DFT results

According to r²SCAN+rVV10, BiSc5Sb4 (space group Immm, no. 71) has a Sc–Sb nearest-neighbor distance of 2.92 angstrom and a Sc–Bi nearest-neighbor distance of 2.94 angstrom.